Simulation summary

hydrogen interstitial near the interface between monoclinic HfO2(001) and amorphous SiO2, 3.4 Å into the amorphous SiO2 from interface 2, bonded to 1 O at charge +1, bonded to 1 Si at charge -1; HSE06 (remark: one site in one model; its depth differs with its charge; this method missed its lab check); height of the +1/-1 charge-state transition level above the valence band maximum of monoclinic HfO2 4.08 eV; depth of the +1/-1 charge transition level (CTL) below the CB edge of monoclinic HfO2 1.60 eV; E(+1/-1) − EV, with EV of amorphous SiO2 4.69 eV; trap depth below the conduction band of amorphous SiO2, +1/-1 transition 2.78 eV